According to r²SCAN + harmonic transition-state theory, H hopping between interstitial positions in Cu in Fm-3m (tunneling neglected, 1 bar H2, assuming a dilute solution and no compound formation) (remark: this method missed its lab check on activation energies) has a common logarithm of the permeability coefficient in atoms per metre per second at 100 °C of 8.1, a common logarithm of the permeability coefficient in atoms per metre per second at 400 °C of 13.2 and a common logarithm of the permeability coefficient in atoms per metre per second at 800 °C of 15.5.

At the r²SCAN+rVV10 + harmonic transition-state theory on rescaled r²SCAN geometries and vibrations level, O hopping between interstitial positions in tantalum carbide TaC in Fm-3m (in 1 bar H2O + 1 bar H2, dilute limit assumed, compound phases excluded) (remark: not checked against measurements) shows a common logarithm of the permeability coefficient in atoms per metre per second at 100 °C of -49.4, a common logarithm of the permeability coefficient in atoms per metre per second at 400 °C of -18.3 and a common logarithm of the permeability coefficient in atoms per metre per second at 800 °C of -3.7.

At the PBEsol + harmonic transition-state theory on rescaled r²SCAN geometries and vibrations level, O hopping between interstitial positions in Ti in P63/mmc (approximately isotropic, value for the fastest direction, H2O and H2 at 1 bar each, hypothetical dilute solid solution with no compound phases) (remark: the same calculation in r2SCAN missed its lab check on diffusivities; beyond the dilute limit, so only a formal value) shows a common logarithm of the permeability coefficient in atoms per metre per second at 100 °C of 36.5, a common logarithm of the permeability coefficient in atoms per metre per second at 400 °C of 29.4 and a common logarithm of the permeability coefficient in atoms per metre per second at 800 °C of 26.2.

According to r²SCAN+rVV10 + harmonic transition-state theory on rescaled r²SCAN geometries and vibrations, B migration by the interstitial mechanism in W in Im-3m (under 1 bar each of B2H6 and H2, as if the solution stayed dilute and no compound formed) (remark: the same calculation in r2SCAN missed its lab check on diffusivities) has a common logarithm of the permeability coefficient in atoms per metre per second at 100 °C of -24.5, a common logarithm of the permeability coefficient in atoms per metre per second at 400 °C of -1.2 and a common logarithm of the permeability coefficient in atoms per metre per second at 800 °C of 9.6.

According to r²SCAN + harmonic transition-state theory on rescaled RPBE geometries and vibrations, F hopping between interstitial positions in Co in Fm-3m (FM, p_HF = p_H2 = 1 bar, dilute approx., compound phases excluded) (remark: not checked against measurements; this functional tends to overestimate metals' moments) has a common logarithm of the permeability coefficient in atoms per metre per second at 100 °C of -42.5, a common logarithm of the permeability coefficient in atoms per metre per second at 400 °C of -15.6 and a common logarithm of the permeability coefficient in atoms per metre per second at 800 °C of -3.0.

At the RPBE + harmonic transition-state theory on rescaled r²SCAN geometries and vibrations level, O hopping between interstitial positions in AuAl2 intermetallic in Fm-3m (p(O2) = 1 bar, dilute-solution approximation, compound formation neglected) (remark: not checked against measurements; beyond the dilute limit, so only a formal value) shows a common logarithm of the permeability coefficient in atoms per metre per second at 100 °C of 34.0, a common logarithm of the permeability coefficient in atoms per metre per second at 400 °C of 26.8 and a common logarithm of the permeability coefficient in atoms per metre per second at 800 °C of 23.6.

At the r²SCAN+rVV10 + harmonic transition-state theory on rescaled r²SCAN geometries and vibrations level, Cl migration by the interstitial mechanism in Pd in Fm-3m (under 1 bar each of HCl and H2, as if the solution stayed dilute and no compound formed) (remark: not checked against measurements; run without spin, though r2SCAN would give the crystal moments) shows a common logarithm of the permeability coefficient in atoms per metre per second at 100 °C of -42.4, a common logarithm of the permeability coefficient in atoms per metre per second at 400 °C of -15.8 and a common logarithm of the permeability coefficient in atoms per metre per second at 800 °C of -3.4.

At the PBEsol + harmonic transition-state theory on rescaled r²SCAN geometries and vibrations level, O hopping between interstitial positions in Au in Fm-3m (in 1 bar H2O + 1 bar H2, dilute limit assumed, compound phases excluded) (remark: the same calculation in r2SCAN missed its lab check on diffusivities) shows a common logarithm of the permeability coefficient in atoms per metre per second at 100 °C of -37.9, a common logarithm of the permeability coefficient in atoms per metre per second at 400 °C of -11.7 and a common logarithm of the permeability coefficient in atoms per metre per second at 800 °C of 0.6.

According to r²SCAN+rVV10 + harmonic transition-state theory on rescaled r²SCAN geometries and vibrations, O hopping between interstitial positions in IrAl intermetallic in Pm-3m (p(O2) = 1 bar, dilute-solution approximation, compound formation neglected) (remark: not checked against measurements; the real crystal is probably full of vacancies, unlike this ideal one) has a common logarithm of the permeability coefficient in atoms per metre per second at 100 °C of 0.9, a common logarithm of the permeability coefficient in atoms per metre per second at 400 °C of 8.4 and a common logarithm of the permeability coefficient in atoms per metre per second at 800 °C of 11.9.

According to r²SCAN + harmonic transition-state theory, He hopping between interstitial positions in tantalum nitride TaN in P-6m2 ([001] direction (fastest transport), He partial pressure 1 bar, extrapolated from infinite dilution, compounds not considered) (remark: not checked against measurements) has a common logarithm of the permeability coefficient in atoms per metre per second at 100 °C of -68.8, a common logarithm of the permeability coefficient in atoms per metre per second at 400 °C of -31.0 and a common logarithm of the permeability coefficient in atoms per metre per second at 800 °C of -13.5.

According to r²SCAN + harmonic transition-state theory, F hopping between interstitial positions in titanium silicide TiSi2 in Cmcm (along [001], where transport is fastest, 1 bar F2 atmosphere, treated as an ideal dilute solution without compound formation) (remark: not checked against measurements) has a common logarithm of the permeability coefficient in atoms per metre per second at 100 °C of 7.1, a common logarithm of the permeability coefficient in atoms per metre per second at 400 °C of 11.9 and a common logarithm of the permeability coefficient in atoms per metre per second at 800 °C of 14.2.

At the RPBE + harmonic transition-state theory on rescaled r²SCAN geometries and vibrations level, Cl migration by the interstitial mechanism in Pt in Fm-3m (under 1 bar each of HCl and H2, as if the solution stayed dilute and no compound formed) (remark: not checked against measurements; run without spin, though r2SCAN would give the crystal moments; the small cell strains the interstitial, raising its energy; the small cell strains the saddle, raising its energy) shows a common logarithm of the permeability coefficient in atoms per metre per second at 100 °C of -79.0, a common logarithm of the permeability coefficient in atoms per metre per second at 400 °C of -36.1 and a common logarithm of the permeability coefficient in atoms per metre per second at 800 °C of -16.1.

At the r²SCAN + harmonic transition-state theory on rescaled RPBE geometries and vibrations level, F hopping between interstitial positions in Ni in Fm-3m (FM, p(F2) = 1 bar, dilute-solution approximation, compound formation neglected) (remark: not checked against measurements; this functional tends to overestimate metals' moments) shows a common logarithm of the permeability coefficient in atoms per metre per second at 100 °C of -6.8, a common logarithm of the permeability coefficient in atoms per metre per second at 400 °C of 4.4 and a common logarithm of the permeability coefficient in atoms per metre per second at 800 °C of 9.7.

According to r²SCAN + harmonic transition-state theory, H hopping between interstitial positions in Mo in Im-3m (tunneling neglected, 1 bar H2, assuming a dilute solution and no compound formation) (remark: this method missed its lab check on activation energies) has a common logarithm of the permeability coefficient in atoms per metre per second at 100 °C of 8.1, a common logarithm of the permeability coefficient in atoms per metre per second at 400 °C of 13.0 and a common logarithm of the permeability coefficient in atoms per metre per second at 800 °C of 15.3.

At the PBEsol + harmonic transition-state theory on rescaled r²SCAN geometries and vibrations level, O hopping between interstitial positions in Al in Fm-3m (p(O2) = 1 bar, dilute-solution approximation, compound formation neglected) (remark: the same calculation in r2SCAN missed its lab check on diffusivities; beyond the dilute limit, so only a formal value) shows a common logarithm of the permeability coefficient in atoms per metre per second at 100 °C of 50.4, a common logarithm of the permeability coefficient in atoms per metre per second at 400 °C of 36.2 and a common logarithm of the permeability coefficient in atoms per metre per second at 800 °C of 29.7.

At the RPBE + harmonic transition-state theory on rescaled r²SCAN geometries and vibrations level, P hopping between interstitial positions in RuAl intermetallic in Pm-3m (p(P2) = 1 bar, dilute-solution approximation, compound formation neglected) (remark: not checked against measurements) shows a common logarithm of the permeability coefficient in atoms per metre per second at 100 °C of -14.7, a common logarithm of the permeability coefficient in atoms per metre per second at 400 °C of -0.4 and a common logarithm of the permeability coefficient in atoms per metre per second at 800 °C of 6.3.